DFT results

formula, space group, functional, result
ScMgRh5P2, "P4/mmm, No. 123", r²SCAN, imaginary dielectric function ε2 (interband only) at 3 eV 14; imaginary dielectric function ε2 (interband only) at 5 eV 5.2
Sr2Sn2N, P21/m, r2SCAN+rVV10, imaginary dielectric function ε2 (interband only) at 3 eV 11; imaginary dielectric function ε2 (interband only) at 5 eV 6.3
Ca3YSn12, "P4/mmm, No. 123", r²SCAN, imaginary dielectric function ε2 (interband only) at 0.5 eV 139; imaginary dielectric function ε2 (interband only) at 0.75 eV 113; imaginary dielectric function ε2 (interband only) at 1 eV 83; imaginary dielectric function ε2 (interband only) at 1.25 eV 50; imaginary dielectric function ε2 (interband only) at 1.5 eV 39; imaginary dielectric function ε2 (interband only) at 2 eV 20
ordered Zr0.75Ti0.25Au, "P4mm, No. 99", r²SCAN, imaginary dielectric function ε2 (interband only) at 0.5 eV 8.8; imaginary dielectric function ε2 (interband only) at 0.75 eV 19; imaginary dielectric function ε2 (interband only) at 1 eV 32; imaginary dielectric function ε2 (interband only) at 1.25 eV 30; imaginary dielectric function ε2 (interband only) at 1.5 eV 24; imaginary dielectric function ε2 (interband only) at 2 eV 25
Y5Ni2Se2, "Cmce, No. 64", r²SCAN, imaginary dielectric function ε2 (interband only) at 0.5 eV 33; imaginary dielectric function ε2 (interband only) at 0.75 eV 30; imaginary dielectric function ε2 (interband only) at 1 eV 30; imaginary dielectric function ε2 (interband only) at 1.25 eV 22; imaginary dielectric function ε2 (interband only) at 1.5 eV 15; imaginary dielectric function ε2 (interband only) at 2 eV 13
Sr2Pd3Ga, "P63/mmc, No. 194", r²SCAN, imaginary dielectric function ε2 (interband only) at 3 eV 12; imaginary dielectric function ε2 (interband only) at 5 eV 4.8
La4YCu5, "P4/mmm, No. 123", r²SCAN, imaginary dielectric function ε2 (interband only) at 0.5 eV 37; imaginary dielectric function ε2 (interband only) at 0.75 eV 29; imaginary dielectric function ε2 (interband only) at 1 eV 23; imaginary dielectric function ε2 (interband only) at 1.25 eV 19; imaginary dielectric function ε2 (interband only) at 1.5 eV 15; imaginary dielectric function ε2 (interband only) at 2 eV 12
FeRuRh2, "I4/mmm, No. 139", r²SCAN, imaginary dielectric function ε2 (interband only) at 0.5 eV 139; imaginary dielectric function ε2 (interband only) at 0.75 eV 102; imaginary dielectric function ε2 (interband only) at 1 eV 90; imaginary dielectric function ε2 (interband only) at 1.25 eV 82; imaginary dielectric function ε2 (interband only) at 1.5 eV 72; imaginary dielectric function ε2 (interband only) at 2 eV 48